| compound | case | theory | remark | result |
|---|---|---|---|---|
| SiCl₂SiCl₃* on Co/Si-terminated CoSi₂(110) | - | RPBE//rev-vdW-DF2 | the same calculation in rev-vdW-DF2 missed its lab check | formation energy referenced to gas-phase HCl, SiH₄ and H₂ -3.54 eV |
| V_O defect in the interface region of SiO₂ on Si(110) | depth 3.5 Å from interface 1 into amorphous SiO₂, site bonded to 2 Si, EF at VBM(Si), relative to gas-phase O₂ molecules | DFT (r2SCAN) | one site in one model; not checked against measurements | formation energy (q = +1) 7.76 eV; formation energy (q = 0) 5.84 eV |
| CHCHCHCHCHCH on Cu(111) | - | rev-vdW-DF2 | this method missed its lab check | reaction energy of formation from gaseous CH₄ and gaseous H₂ 7.75 eV |
| Hf(N(CH3)2)(NH3) adsorbed on Hf/N-terminated HfN(100) | - | r²SCAN+rVV10//rev-vdW-DF2 | the same calculation in rev-vdW-DF2 missed its lab check; the program warned about an electronic state | E_f (vs. Hf(s), CH₄(g), NH₃(g), H₂(g)) 0.80 eV |